DFT results

amorphous In-Zn mixed oxide with a molar In-to-Zn ratio of 2:1, O atom (bonded to 3 In and 1 Zn; 2.85 Å from the defect) at an O vacancy holding one H (charge +1; as H on metal; the missing O was bonded to 3 In; nearest metals In at 2.0 Å, In at 2.3 Å, In at 3.4 Å, In at 3.6 Å and In at 3.8 Å) / LAK on r2SCAN geometries (remark: such values missed their lab check; a learned potential made the glass) / quadrupole coupling C_Q of ¹⁷O 3.21 MHz
a-InGaZnO4 cooled at a rate of 3 × 10¹² K/s, O atom (bonded to 3 In at 2.08 to 2.13 Å), defect-free quenched configuration #6 / LAK on r2SCAN geometries (remark: such values missed their lab check; a learned potential made the glass) / quadrupole coupling C_Q of ¹⁷O 4.11 MHz
amorphous Ga-Zn mixed oxide with a molar Ga-to-Zn ratio of 1:2, O atom (bonded to 2 Ga and 1 Zn; 3.77 Å from the defect) at an O vacancy (charge +2; the missing O was bonded to 1 Ga and 3 Zn; nearest metals Zn at 2.3 Å, Zn at 2.4 Å, Zn at 2.7 Å, Ga at 3.0 Å and Ga at 3.5 Å) / r²SCAN (remark: such values missed their lab check; a learned potential made the glass) / quadrupole coupling C_Q of ¹⁷O 5.24 MHz / field-gradient asymmetry η 0.82
amorphous Ga-Zn oxide (Ga:Zn = 1:5), O atom (bonded to 1 Ga and 2 Zn at 1.84 to 1.96 Å), defect-free, quenched sample 5 / r2SCAN with semicore states (remark: such values missed their lab check; a learned potential made the glass) / quadrupole coupling C_Q of ¹⁷O 4.06 MHz
a-InGaZnO (In:Ga:Zn = 3:1:1), O atom (bonded to 4 In; 3.97 Å from the defect) at interstitial H (charge +1; as a hydroxyl; nearest metals Ga at 2.4 Å, Zn at 2.4 Å, Zn at 2.7 Å, In at 3.0 Å and In at 3.2 Å) / r²SCAN (remark: such values missed their lab check; a learned potential made the glass) / quadrupole coupling C_Q of ¹⁷O -2.00 MHz / field-gradient asymmetry η 0.05
amorphous In-Ga-Zn oxide (In:Ga:Zn = 1:3:6), O atom (bonded to 1 Ga and 2 Zn; to 1 In, 1 Ga and 1 Zn without the defect; 1.70 Å from the defect) at an O vacancy (charge +2; the missing O was bonded to 1 Ga and 3 Zn; nearest metals Zn at 2.0 Å, Zn at 2.1 Å, Zn at 2.1 Å, Ga at 2.5 Å and Zn at 3.2 Å) / HSE06 on r2SCAN geometries (remark: such values missed their lab check; a learned potential made the glass) / quadrupole coupling C_Q of ¹⁷O -5.62 MHz
a-InGaZnO (In:Ga:Zn = 2:1:2), O atom (bonded to 2 In and 1 Zn; 1.73 Å from the defect) at interstitial H (charge -1; as a hydroxyl; nearest metals Zn at 2.5 Å, In at 2.8 Å, In at 3.0 Å, In at 3.1 Å and Zn at 3.2 Å) / r²SCAN (remark: such values missed their lab check; a learned potential made the glass; metals trap two of the electrons, and in HSE06 such forms are almost never as stable as charge +1) / quadrupole coupling C_Q of ¹⁷O 2.99 MHz / field-gradient asymmetry η 0.79
amorphous In-Ga mixed oxide with a molar In-to-Ga ratio of 1:2, O atom (bonded to 4 Ga at 1.95 to 2.12 Å), defect-free quenched configuration #5 / r2SCAN with semicore states (remark: such values missed their lab check; a learned potential made the glass; the sign means little, as η is near 1) / quadrupole coupling C_Q of ¹⁷O -2.84 MHz
a-InGaZnO (In:Ga:Zn = 1:1:4), O atom (bonded to 1 In and 3 Zn; 3.78 Å from the defect) at interstitial H (charge -1; as a hydroxyl; nearest metals Zn at 2.5 Å, Zn at 2.5 Å, Zn at 2.5 Å, Zn at 2.8 Å and Ga at 3.2 Å) / r²SCAN (remark: such values missed their lab check; a learned potential made the glass; it may ionize in a larger cell; metals trap two of the electrons, and in HSE06 such forms are almost never as stable as charge +1) / quadrupole coupling C_Q of ¹⁷O 1.69 MHz / field-gradient asymmetry η 0.31
amorphous In-Ga-Zn oxide (In:Ga:Zn = 5:1:3), O atom (bonded to 2 In and 2 Zn at 1.92 to 2.18 Å), defect-free, quenched sample 5 / LAK on r2SCAN geometries (remark: such values missed their lab check; a learned potential made the glass) / quadrupole coupling C_Q of ¹⁷O -1.11 MHz
amorphous Ga-Zn mixed oxide with a molar Ga-to-Zn ratio of 2:1, O atom (bonded to 2 Ga and 1 Zn; 2.76 Å from the defect) (the higher in coupling of 2 such) at an O vacancy holding one H (charge -1; as H on metal; the missing O was bonded to 2 Ga and 1 Zn; nearest metals Zn at 1.8 Å, Ga at 1.8 Å, Ga at 2.4 Å, Ga at 3.0 Å and Ga at 3.2 Å) / r²SCAN (remark: such values missed their lab check; a learned potential made the glass; it may ionize in a larger cell; metals trap two of the electrons) / quadrupole coupling C_Q of ¹⁷O 5.39 MHz / field-gradient asymmetry η 0.67
a-InGaZnO (In:Ga:Zn = 5:1:6), O atom (bonded to 3 In and 1 Zn; 3.14 Å from the defect) at an O vacancy holding one H (charge +1; as H on metal; the missing O was bonded to 2 In and 2 Zn; nearest metals Zn at 2.0 Å, In at 2.1 Å, In at 2.1 Å, Ga at 3.7 Å and Ga at 3.7 Å) / LAK on r2SCAN geometries (remark: such values missed their lab check; a learned potential made the glass; includes a lasting rearrangement of the glass) / quadrupole coupling C_Q of ¹⁷O 1.46 MHz
amorphous In-Ga-Zn oxide (In:Ga:Zn = 1:1:2), O atom (bonded to 1 Ga and 3 Zn; 3.59 Å from the defect) at interstitial H (charge -1; as a hydroxyl; nearest metals Ga at 2.3 Å, Ga at 2.4 Å, In at 2.8 Å, In at 2.8 Å and Zn at 2.9 Å) / r²SCAN (remark: such values missed their lab check; a learned potential made the glass; it may ionize in a larger cell; metals trap two of the electrons, and in HSE06 such forms are almost never as stable as charge +1; includes a lasting rearrangement of the glass) / quadrupole coupling C_Q of ¹⁷O 2.09 MHz / field-gradient asymmetry η 0.87
a-InGaZnO (In:Ga:Zn = 1:4:1), O atom (bonded to 1 In, 1 Ga and 2 Zn; 2.84 Å from the defect) at an O vacancy holding two H (charge 0; as two H on metals; the missing O was bonded to 1 In, 1 Ga and 1 Zn; nearest metals Zn at 2.1 Å, Ga at 2.2 Å, In at 2.6 Å, Ga at 2.8 Å and Zn at 3.1 Å) / r²SCAN (remark: such values missed their lab check; a learned potential made the glass) / quadrupole coupling C_Q of ¹⁷O 1.89 MHz / field-gradient asymmetry η 0.81
a-InGaZnO (In:Ga:Zn = 3:2:1), O atom (bonded to 2 In and 2 Ga; to 2 In and 1 Ga without the defect; 3.25 Å from the defect) at an O vacancy holding one H (charge -1; as H on metal; the missing O was bonded to 2 In and 1 Ga; nearest metals Ga at 1.7 Å, In at 1.8 Å, In at 2.2 Å, Ga at 3.1 Å and Ga at 3.4 Å) / LAK on r2SCAN geometries (remark: such values missed their lab check; a learned potential made the glass; it may ionize in a larger cell; metals trap two of the electrons, and in HSE06 such forms are almost never as stable as charge +1) / quadrupole coupling C_Q of ¹⁷O -2.29 MHz
amorphous In2O3, O atom (bonded to 4 In; 3.36 Å from the defect) (the lower in coupling of 2 such) at an O vacancy with one H 2.1 Å away (charge -1; as H on metal; the missing O was bonded to 3 In; the metals nearest to the vacant site are In at 1.6 Å, In at 1.8 Å, In at 2.1 Å, In at 3.6 Å and In at 3.8 Å) / LAK on r2SCAN geometries (remark: such values missed their lab check; a learned potential made the glass; it may ionize in a larger cell; metals trap two of the electrons, and in HSE06 such forms are almost never as stable as charge +1) / quadrupole coupling C_Q of ¹⁷O -1.85 MHz